{"formula": "cubic CaO(100)/hexagonal BaNiO3(10-10) junction, coincidence cell 2", "xc": "r²SCAN+rVV10 with HSE06 band edges", "valence band lineup (CaO measured from BaNiO3) [eV]": 0.911, "conduction band lineup (CaO measured from BaNiO3) [eV]": 3.03}
{"formula": "tetragonal MgF2(101)/tetragonal BaO2(110) junction", "xc": "r²SCAN+rVV10 with HSE06 band edges", "valence band lineup (MgF2 measured from BaO2) [eV]": -4.52, "conduction band lineup (MgF2 measured from BaO2) [eV]": 1.26}
{"formula": "cubic RhSi(110) on orthorhombic KNbO3(010)", "xc": "r²SCAN+rVV10", "shortest interatomic distance across the interface [Å]": 1.65, "dipole-induced potential shift at the interface [eV]": 1.00}
{"formula": "fcc Al(100) on hexagonal NiSb(10-11)", "xc": "r²SCAN+rVV10", "work of separation [J/m2]": 2.93, "shortest interatomic distance across the interface [Å]": 2.41, "contact potential difference [eV]": -0.117}
{"formula": "a-SiO2/a-HfO2 interface with Dy–Ba oxide interlayer (cation ratio 75:25)", "xc": "r²SCAN", "remark": "a learned potential made the glass", "thickness added by the inserted layer [Å]": 2.69, "formation energy E_f per cation (crystalline oxide reference) [eV]": -0.510}
{"formula": "rhombohedral Ti2O3(01-12) on bcc W(110), coincidence cell 2", "xc": "r²SCAN+rVV10", "work of separation [J/m2]": 2.69, "shortest interatomic distance across the interface [Å]": 2.11, "contact potential difference [eV]": -2.03}
{"formula": "P63/mmc YSF(0001) on P61 In2Se3(10-10)", "xc": "r²SCAN+rVV10", "work of separation [J/m2]": 0.719, "shortest interatomic distance across the interface [Å]": 2.12, "dipole-induced potential shift at the interface [eV]": 0.240}
{"formula": "antifluorite Na2O(111) on cubic BAs(111)A, coincidence cell 3", "xc": "r²SCAN+rVV10", "work of separation [J/m2]": 0.452, "shortest interatomic distance across the interface [Å]": 2.91, "dipole-induced potential shift at the interface [eV]": -1.31}
{"formula": "Cmcm TiSi2(010) on Pm-3m CsPbCl3(100)", "xc": "r²SCAN+rVV10", "remark": "this method failed a lab check: work of separation", "work of separation [J/m2]": 1.16}
{"formula": "bilayer hexagonal boron nitride", "xc": "r²SCAN+rVV10", "remark": "this method failed a lab check: work of separation", "work of separation [J/m2]": 0.308}
{"formula": "tetragonal PrOCl(001) on tetragonal Cu2ZnGeSe4(001)", "xc": "r²SCAN+rVV10", "work of separation [J/m2]": 0.423, "shortest interatomic distance across the interface [Å]": 2.67, "dipole-induced potential shift at the interface [eV]": -0.161}
{"formula": "fcc Pt(111) on fergusonite PrNbO4(010)", "xc": "r²SCAN+rVV10", "shortest interatomic distance across the interface [Å]": 2.11, "dipole-induced potential shift at the interface [eV]": 1.47}
{"formula": "Ti contact on GaSb(001)", "xc": "r²SCAN with HSE06 band edges", "remark": "this method failed a lab check: a barrier's change between two contacts on one III–V crystal; this method failed a lab check: a barrier's change between two nitrides or other such compounds on Si or Ge", "ΦBn [eV]": 0.345, "ΦBp [eV]": 0.193}
{"formula": "tetragonal Mo5Si3(110) on cubic BaF2(110)", "xc": "r²SCAN+rVV10", "remark": "this method failed a lab check: work of separation", "work of separation [J/m2]": 0.721}
{"formula": "P6/mmm MgB2(0001) on P-1 HfZrO4(001) [baddeleyite (001)]", "xc": "r²SCAN+rVV10 with HSE06 band edges", "remark": "this method failed a lab check: a barrier's change between two metals on one substrate", "ΦBn [eV]": 1.74, "ΦBp [eV]": 3.63}
{"formula": "scheelite-type ZrGeO4(001) on cubic CaTe(100)", "xc": "r²SCAN+rVV10", "work of separation [J/m2]": 0.660, "shortest interatomic distance across the interface [Å]": 2.14, "dipole-induced potential shift at the interface [eV]": 0.137}